Computed values

crystal & symmetry & case & method & remark & result & experiment \\
\hline
SiGe3 & P-4m2 & - & revPBE & - & theoretical band gap 0.34 eV & - \\
D023 Al3Hf & I4/mmm, #139 & biaxial ε∥ = +2.25%, (100) plane & DFT (r2SCAN) & doubtful & energy relative to the unstrained structure 12.53 meV atom⁻¹ & - \\
CuSbS2 & Pnma & -0.5% uniaxial strain along [001] & DFT-PBEsol & - & largest Cu–ligand distance in the first coordination shell 2.288 angstrom; mean ε_trans 0.165 % & - \\
ZrSiN2O & Cm, #8 & - & mBJ & - & average electron effective mass 1.87 m0 & - \\
perovskite NiKF3 & - & - & CHGNet 0.3.0+D3(BJ) (machine-learned potential) & - & lowest optical phonon frequency at Γ (imaginary shown as negative) 118.4 cm^-1 & - \\
dolomite-type SrB2SnO6 & R-3, #148 & biaxial ε∥ = +3%, (0001) plane & HSE06@PBE & - & theoretical lowest direct bandgap 5.546 eV & - \\
CuAlCl2Br2 & Cm & - & PBE+D3(BJ) & doubtful & orientationally averaged effective hole mass (harmonic average) 2.826 m0 & - \\
TaNb3O8 & Cmmm & +2% biaxial strain in the (001) plane & DFT-PBE & - & volume 12.2 Å^3/atom & - \\
briartite (FeCu2GeS4) & - & -1.6% strain applied along the [001] axis & DFT-PBE & not the ground state & lattice constant a 5.363 angstrom; cell parameter along the c axis 10.40 angstrom; calculated density 4.261 g/cc; average nearest-neighbour interatomic distance 2.296 angstrom; shortest Fe–neighbor distance in the first coordination shell 2.301 angstrom; largest Fe–ligand distance in the first coordination shell 2.301 angstrom & unstrained FeCu2GeS4 (stannite, I-42m): a = 5.33, c = 10.528 Å (300 K); unstrained FeCu2GeS4 (tetragonal, I-42m): density 4.26 g/cm³ (X-ray density) \\
Cd2TeS & P4/mmm, #123 & - & MS2 & doubtful: it includes the strain energy of another functional's geometry & ΔEf -0.33 eV per atom & - \\
Zn3Mg4O7 & R3m, #160 & biaxial ε∥ = +1%, (0001) plane & rigid-ion Morse (force field) & - & energy relative to the unstrained structure 2.077 meV atom⁻¹; mean in-plane stress σ∥ (positive = tensile) 3.505 GPa & - \\
Ni3Co2Cu3 & P-4m2, #115 & - & DFT-PBEsol & - & ΔEf 0.09 eV per atom & - \\
MnTiCa2O6 & P4/mmm, #123 & external pressure of 12 GPa & DFT (r2SCAN) & not the ground state & largest on-site spin moment 2.617 μB & - \\
Y2Se2Te & I-4m2, #119 & external pressure of 6 GPa & PET-MAD-S 1.6+D3(BJ) (machine-learned potential) & - & volume 30.3 Å^3/atom & - \\
Al2O3 & R-3, #148 & - & rigid-ion Morse (force field) & - & c44 95.60 GPa; Voigt-Reuss-Hill Poisson ratio ν_VRH 0.285; longitudinal sound speed in the polycrystalline material 10.04 km s⁻¹; transverse acoustic velocity vT in polycrystalline form 5.503 km s⁻¹; Debye temperature from elastic constants 890.7 K & Al2O3 (phase not stated): Poisson's ratio 0.23 (ceramic, high-density), transverse speed of sound 6.41 km/s (298 K, zero-pressure intercept of fit to high-pressure data, sideband fluorescence), Debye temperature 923 K; Al2O3 (sapphire, R-3c): longitudinal speed of sound 11.1 km/s (single crystal) \\
LaSO & Cmce, #64 & +1.5% [100] uniaxial strain, lateral dimensions fixed & DFT (r2SCAN) & - & average electron effective mass 0.68 m0 & - \\